Simulation summary

Calculations on ordered In₁.₂₅Ga₀.₇₅Te₅ (space group I4̄) with r2SCAN+rVV10 yield a modulus of rigidity of 18 GPa and a Young's modulus of 43 GPa.
With r2SCAN, we obtain for Ba₆HfO₈ (space group Fm3̄m) a modulus of rigidity of 42 GPa and a Young's modulus of 107 GPa.
With r2SCAN, we obtain for Ti₂Nb₃Co₄CuGe₅ (space group R3m) a modulus of rigidity of 98 GPa and a Young's modulus of 248 GPa.
With r2SCAN, we obtain for cesium trifluorozincate (CsZnF₃) (space group P6₃/mmc) a modulus of rigidity of 31 GPa and a Young's modulus of 80 GPa.
Calculations on SmBiTe (space group P4/nmm) with r2SCAN yield a modulus of rigidity of 34 GPa and a Young's modulus of 86 GPa.
Calculations on CaGeTe₂ (space group Pmn2₁) with r2SCAN+rVV10 yield a modulus of rigidity of 24 GPa and a Young's modulus of 61 GPa.
Calculations on BaLaThCuAu₂Bi₄ (space group Cc) with r2SCAN+rVV10 yield a modulus of rigidity of 37 GPa and a Young's modulus of 94 GPa.
With r2SCAN, we obtain for TiNb2Cu (space group P4/nmm) a modulus of rigidity of 32 GPa and a Young's modulus of 89 GPa.
Calculations on Mg4Ti3O10 (space group P-1) with r2SCAN yield a modulus of rigidity of 96 GPa and a Young's modulus of 244 GPa.
Calculations on Ca₂(O₂)F₂ (space group P1̄) with r2SCAN+rVV10 yield a modulus of rigidity of 44 GPa and a Young's modulus of 116 GPa.
Calculations on Mg5In6 (space group C2/m) with r2SCAN yield a modulus of rigidity of 18 GPa and a Young's modulus of 47 GPa.
Calculations on rhombohedral lead zirconium oxide (space group R3c) with r2SCAN+rVV10 yield a modulus of rigidity of 54 GPa and a Young's modulus of 139 GPa.
Calculations on LaCrOS2 (space group Pnma) with r2SCAN yield a modulus of rigidity of 53 GPa and a Young's modulus of 134 GPa.
Calculations on ordered ScSe₀.₅S₀.₅ (space group P6₃/mmc) with r2SCAN yield a modulus of rigidity of 59 GPa and a Young's modulus of 147 GPa.
With r2SCAN+U, we obtain for Rb₆MnInO₆ (space group P2₁) a modulus of rigidity of 14 GPa and a Young's modulus of 38 GPa.
Calculations on iron(III) titanate (Fe₂TiO₅) (space group Cc) with r2SCAN+U yield a modulus of rigidity of 88 GPa and a Young's modulus of 230 GPa.